Computed values

formula, space group, method, result
MgMn3O7, R-3, r²SCAN+U, Mg RMS displacement per axis at 0 K 0.051 angstrom; Mn RMS displacement per axis at 0 K 0.036 angstrom; O RMS displacement per axis at 0 K 0.052 angstrom
AgCd2GaS4, Pmn21, r2SCAN, Ag RMS displacement per axis at 0 K 0.055 angstrom; Cd RMS displacement per axis at 0 K 0.047 angstrom; Ga RMS displacement per axis at 0 K 0.044 angstrom; S RMS displacement per axis at 0 K 0.053 angstrom
α-dibismuth tritelluride, -, r²SCAN+rVV10, Bi RMS displacement per axis at 0 K 0.038 angstrom; Te RMS displacement per axis at 0 K 0.041 angstrom
nickel monoboride, Pnma, r2SCAN, Ni RMS displacement per axis at 0 K 0.039 angstrom; B RMS displacement per axis at 0 K 0.056 angstrom
O5SiZn2, Imm2, r2SCAN, Zn RMS displacement per axis at 0 K 0.043 angstrom; Si RMS displacement per axis at 0 K 0.042 angstrom; O RMS displacement per axis at 0 K 0.061 angstrom
AlCuSeTe, I212121, r2SCAN, Cu RMS displacement per axis at 0 K 0.054 angstrom; Al RMS displacement per axis at 0 K 0.053 angstrom; Te RMS displacement per axis at 0 K 0.038 angstrom; Se RMS displacement per axis at 0 K 0.043 angstrom
CrCu2GaO4, P-3m1, r²SCAN+U, Cu RMS displacement per axis at 0 K 0.047 angstrom; Ga RMS displacement per axis at 0 K 0.036 angstrom; Cr RMS displacement per axis at 0 K 0.036 angstrom; O RMS displacement per axis at 0 K 0.050 angstrom
Mn3Cr4CmO12, Im-3, r²SCAN+U, Mn RMS displacement per axis at 0 K 0.040 angstrom; Cr RMS displacement per axis at 0 K 0.034 angstrom; Cm RMS displacement per Cartesian direction at 0 K 0.029 angstrom; O RMS displacement per axis at 0 K 0.053 angstrom
CdCu2S3SeSn, Cm, r2SCAN, Cu RMS displacement per axis at 0 K 0.055 angstrom; Cd RMS displacement per axis at 0 K 0.046 angstrom; Sn RMS displacement per axis at 0 K 0.039 angstrom; Se RMS displacement per axis at 0 K 0.043 angstrom; S RMS displacement per axis at 0 K 0.052 angstrom
Mn2O8PbSn, Cmmm, r²SCAN+U, Pb RMS displacement per axis at 0 K 0.027 angstrom; Mn RMS displacement per axis at 0 K 0.034 angstrom; Sn RMS displacement per axis at 0 K 0.030 angstrom; O RMS displacement per axis at 0 K 0.055 angstrom
NiTe6O13, R-3, r²SCAN+U, Ni RMS displacement per axis at 0 K 0.042 angstrom; Te RMS displacement per axis at 0 K 0.035 angstrom; O RMS displacement per axis at 0 K 0.061 angstrom
orthorhombic YFO, Pnma, r²SCAN+U, Y RMS displacement per axis at 0 K 0.036 angstrom; Fe RMS displacement per axis at 0 K 0.038 angstrom; O RMS displacement per axis at 0 K 0.055 angstrom